Calculated properties

pristine W(110), SiH2I2 adsorbed on a full inhibitor layer of aniline (bound by aniline → C6H6N* + ½ H2; 2.7 per nm²), less one molecule per cell,, 1.48 nm² supercell, gas pressure 10 Pa; transition-state theory on r2SCAN+rVV10 (remark: not checked against measurements; with estimated vibrations); base-10 logarithm of the equilibrium fractional coverage of the intact adsorbate at 400 °C, without reactions 0.0
amorphous HfO2 with 6.7 OH per nm², SiH3Cl adsorbed, 1.19 nm² cell; transition-state theory on r2SCAN+rVV10 (remark: not checked against measurements; one patch of a glass that a learned potential made); Arrhenius activation energy of molecular desorption at 250 °C 0.58 eV; log10(ν_des / s⁻¹) for desorption of the intact molecule at 250 °C 17.1; log10[k_des,mol (s⁻¹)] at 150 °C 10.2; log10[k_des,mol (s⁻¹)] at 250 °C 11.5; log10[k_des,mol (s⁻¹)] at 350 °C 12.4; log10[k_des,mol (s⁻¹)] at 450 °C 13.0
pristine (100) surface of TiN, reaction [C2H6N]* + Mo(cht)(CO)3 → [C2H6N]Mo(cht)(CO)2* + CO (Mo(cht)(CO)3 = tricarbonyl(cycloheptatriene)molybdenum) at a full inhibitor layer of bis(dimethylamino)dimethylsilane (bound by SiMe2(NMe2)2 → SiC4H12N* + C2H6N*; 1.1 per nm²), less one molecule per cell,, supercell area of 1.78 nm²; rev-vdW-DF2//r2SCAN+rVV10 (remark: not checked against measurements; a spectator ligand has slipped on or left its metal; an unconfirmed saddle; other bonds change too); apparent barrier (transition state vs. separated reactants) 1.03 eV; activation barrier from the adsorbed state 2.63 eV
amorphous SiO₂ surface with an OH density of 4.1 nm⁻², MoCl5 adsorbed on a full inhibitor layer of octylphosphonic acid (bound by OctPO3H2 + OH* → PC8H18O3* + H2O; 4.1 per nm²), supercell area of 1.45 nm²; transition-state theory on optB88-vdW//r2SCAN+rVV10 (remark: not checked against measurements; one patch of a glass that a learned potential made; the slab has a lower form; with estimated vibrations); log10[k_des,mol (s⁻¹)] at 250 °C 10.8; log10[k_des,mol (s⁻¹)] at 400 °C 12.1; log10[k_des,mol (s⁻¹)] at 550 °C 12.9